First-principles data

SG4 run on ordered Mg0.2Cd0.8Te [R3m], (11-20) facet, 9.2 Å film finished: conduction band minimum below the vacuum level = 3.66 eV
optPBE-vdW run on ordered W0.5Mo0.5STe [P21/m] finished: DOS within ~0.4 eV of EF = 0.331 states/eV per atom